Simulation summary

Task: estimate the PBEsol result for the (110) surface of Ca3Zn2Ga (space group P4/mmm) (10.2 Å film).
Answer: computed electronic band gap 0.00 eV

Q: What does LDA give for a neutral native potassium interstitial in potassium sodium bismuth bromide KNa2BiBr6 (space group R3, rhombohedral) (supercell of 30 atoms)?
A: The cell spin magnetic moment is 0.989 μB and the highest spin magnetic moment among all atomic sites is 0.388 μB.

Task: estimate the PBEsol result for the titanium tantalum silicide TiTa2Si2 (space group P4/mbm, tetragonal).
Answer: lowest optical-branch frequency at the BZ center (negative for an imaginary mode) 99.07 1/cm

Q: What does r2SCAN give for the (0001) face of Ir-Zn-In compound IrZnIn2 (space group P63/mmc, hexagonal) (8.6 Å thick)?
A: The surface energy σ is 0.97 J/m^2.

Task: estimate the SCAN0 result for TlMnSbI6 (space group P312).
Answer: computed largest energy gap near the Fermi level 3.507 eV, computed energy gap between occupied and unoccupied states 3.507 eV and highest spin magnetic moment among all atomic sites 4.585 μB

Q: What does PBEsol+DMFT give for iron-site gold in Mn-Fe-Al compound MnFe2Al (space group I4/mmm, tetragonal) (substitution level 1/16)?
A: The max. long-lived d moment (PM state) is 2.590 μB and the largest instantaneous d-shell moment m_inst is 2.981 μB.

Task: estimate the MACE-MPA-0 (machine-learned potential) result for BaCuMnSe3 (space group Cmcm).
Answer: lowest optical-branch frequency at the BZ center (negative for an imaginary mode) 26.15 1/cm

Task: estimate the HSE06 result for CuZrF6 (copper(II) hexafluorozirconate) (space group C2/m, monoclinic) (remark: doubtful).
Answer: magnetization M 0.12 μB/atom

Task: estimate the SevenNet-l3i5 (machine-learned potential) result for a neutral vacancy on the iridium sublattice in Fe-Ir compound Fe3Ir (space group Fm-3m, cubic) (Ir-rich limit, 32-atom supercell).
Answer: ΔE_f 1.63 eV

Task: estimate the r2SCAN result for Th2NBiO(100) surface (space group I-4m2, tetragonal) (6.1 Å thick) (remark: doubtful: it includes the strain energy of another functional's geometry).
Answer: surface energy σ 1.39 J/m^2

Task: estimate the MACE-MPA-0+D3(BJ) (machine-learned potential) result for Ca5S4Se(110) surface (space group C2/m, monoclinic) (7.6 Å thick).
Answer: surface energy σ 1.30 J/m^2

Q: What does SOGGA give for copper-site cadmium (site 3 of 3) in Ni-Cu-Al compound Ni6Cu5Al (space group Immm, orthorhombic) (substitution level 1/15)?
A: The DOS within ~0.4 eV of E_F is 1.063 states/eV per atom.

Q: What does PET-OMAD-S (machine-learned potential) give for KRhTe2 (space group P-3m1)?
A: The elastic stiffness c44 is 21.19 GPa, the Poisson's ratio from the Hill-averaged bulk and shear moduli is 0.285, the longitudinal sound velocity v_l (polycrystalline) is 3.544 km/s, the transverse elastic wave velocity in the polycrystal is 1.944 km/s and the θ_D^el is 213.6 K.

Task: estimate the AM05 result for a neutral Ti-on-Al antisite in Ti3Cu2Al (space group P4/mmm) (24-atom cell).
Answer: DOS within ~0.4 eV of E_F 1.159 states/eV per atom

Q: What does PBEsol give for the (001) face of V-Al compound V4Al5 (space group I4/mmm, tetragonal) (5.3 Å thick)?
A: The work function is 4.35 eV.

Task: estimate the LDA result for the titanium niobium silicide TiNbSi (space group Ima2, orthorhombic).
Answer: DOS within ~0.4 eV of E_F 0.666 states/eV per atom